When YSc2In2N5 (Cmcm) is calculated with DFT-r2SCAN, the volume is 13 Å³ per atom.

When In5AlN6 (Cm) (pressurized to 10 GPa) is calculated with GFN1-xTB (tight binding), the volume is 15 Å³ per atom.

We ran DFT-PBE on a sheet of GeSb2Te4 and found that its theoretical smallest valence-to-conduction band gap at the same k-point is 0.565 eV.

We ran DFT-PBE on RuWMo2 (Fm-3m) and found that its Debye temperature ΘD from the average sound velocity is 349.0 K.

When lanthanum yttrium oxide (LaYO3) (P3m1) is calculated with HSE06@PBE, the theoretical band gap Eg is 5.9 eV.

When Hf3SiO8 (C2/m) is calculated with DFT-PBE (remark: doubtful), the total (electronic + ionic) dielectric constant is 44.

When GeSiN2O (Cc) (under biaxial strain of +1.5% in the (100) plane, other dimensions fixed) is calculated with DFT-PBE, the effective mass of electrons is 0.41 m_0.

We ran DFT (LDA) on chromium borate (CrBO3) (R-3c) and found that its net magnetic moment μ is 0.6 μ_B/atom.